The (101̄2) face of RaAg₂GeS₄ (P3₁21, no. 152) was studied in r2SCAN+rVV10, where its surface energy σ equals 0.62 J m-2.